Crystal  Symmetry  Method  Volume [Å³ per atom]
MoSeTe  P-6m2  optB88-vdW  23.9